crystal & symmetry & case & method & remark & result \\
\hline
Mo$_{3}$Re$_{5}$ & P4/mmm, No. 123 & - & PBEsol & - & average volume per atom 14.9 Å³ per atom \\
C$_{6}$H$_{14}$N$_{2}$ & P2$_{1}$/c, No. 14 & under biaxial strain of +0.75% in the (001) plane & HSE06+D3 & - & computed lowest direct bandgap 5.857 eV; hole effective mass (harmonic mean over directions) 2.167 m_e \\
Hf6ZnBi2 & P-62m & - & LDA & - & average volume per atom 20.7 Å³ per atom \\
TiPt2S2Se4 & P-3m1 & - & MS0 & doubtful: it includes the strain energy of another functional's geometry & ΔE$_{f}$ -0.72 eV atom⁻¹ \\